## ZnTiNb2O8 in P2
DFT (r2SCAN) results
phonon cut-off frequency ν_max: 861 cm^-1
highest Γ-point LO phonon wavenumber: 851 cm^-1
arithmetic mean of the phonon frequencies: 370 cm^-1
Debye temperature θD from the average phonon frequency: 710 K
largest phonon band gap: 0 cm^-1
zero-point vibrational energy: 68.8 meV/atom

## Zn2PdO4 in Imma
DFT (r2SCAN) results
remark: may be too low, without LO-TO splitting
phonon cut-off frequency ν_max: 655 cm^-1